| formula | space group | functional | result |
|---|---|---|---|
| hexagonal K3Bi | P63cm, No. 185 | r²SCAN+rVV10 | hole mass (in the ab plane) 9.9 m_e; hole mass (along c) 4.5 m_e |
| LiPuO2 | P21/c, No. 14 | r²SCAN shifted to the HSE06 gap | refractive index at long wavelengths 2.11; electronic permittivity 4.47; refractive index at 589 nm 2.30; birefringence at long wavelengths 0.091; birefringence at 589 nm 0.131; onset of direct absorption at 1 per μm 2.49 eV |
| Zr4TiN5 | I4/m, No. 87 | DFT (r2SCAN) | volume 11.6 Å³/atom |
| RuO(SO4) | C2/c, No. 15 | DFT (r2SCAN) | mean Bader basin volume (Ru) 11.0 Å³; mean Bader basin volume (S) 3.5 Å³; mean Bader basin volume (O) 13.2 Å³ |
| Ca2RuAl3 | P63/mmc | DFT (r2SCAN) | plasma frequency 3.03 eV; rms Fermi velocity 3.34 ×10⁵ m/s; resistivity times mean free path 19.4 ×10⁻¹⁶ Ω m²; lowest plasma frequency 2.76 eV; highest plasma frequency 3.51 eV; resistivity times mean free path along best axis 13.9 ×10⁻¹⁶ Ω m² |
| ErWO4Cl | C2/m | DFT (r2SCAN) | electrons per atom (filled shells, Er 5d) 1.2; band centre from the valence band top (filled shells, Er 5d) -3.34 eV; electrons per atom (filled shells, W 5d) 3.1; band centre from the valence band top (filled shells, W 5d) -4.61 eV; electrons per atom (filled shells, O 2p) 4.8; band centre from the valence band top (filled shells, O 2p) -3.07 eV |
| Ca2NbMoO6 | C2/m | r²SCAN+U | field gradient Vzz (Ca) -2.80 ×10²¹ V/m²; field gradient's asymmetry (Ca) 0.50; quadrupole coupling size (Ca) 2.76 MHz; highest NQR line (Ca) 0.576 MHz; field gradient Vzz (Nb) -1.40 ×10²¹ V/m²; field gradient's asymmetry (Nb) 0.29 |
| HfZr2NbN4 | P2/m, No. 10 | DFT (r2SCAN) | field gradient Vzz (Hf) 2.06 ×10²¹ V/m²; field gradient's asymmetry (Hf) 0.40; quadrupole coupling size (Hf) 168 MHz; highest NQR line (Hf) 35.4 MHz; field gradient Vzz (Nb) -1.02 ×10²¹ V/m²; field gradient's asymmetry (Nb) 0.90 |
| P2Se | C2/m, No. 12 | r²SCAN+rVV10 shifted to the HSE06 gap | refractive index at 589 nm (at 25° from a) 2.82; refractive index at 589 nm (at 19° from c) 3.37; refractive index at 589 nm (along b) 3.43 |
| Y4N3 | Pm-3m, No. 221 | DFT (r2SCAN) | absorption of a small sphere in water (400 to 700 nm) 20 μm²/μm³; absorption of a small sphere in water (700 to 1350 nm) 14 μm²/μm³ |
| cubic Laves phase YCo2 | Fd-3m, No. 227 | DFT (r2SCAN) | mean Bader charge (Y) 1.45 e; mean Bader charge (Co) -0.73 e |
| MnNbO4 | I-4m2, No. 119 | r²SCAN+U | electrons per atom (filled shells, Mn 3d) 4.9; band centre from the Fermi level (filled shells, Mn 3d) -3.61 eV; electrons per atom (filled shells, Nb 4d) 2.5; band centre from the Fermi level (filled shells, Nb 4d) -5.02 eV; electrons per atom (filled shells, O 2p) 4.9; band centre from the Fermi level (filled shells, O 2p) -3.50 eV |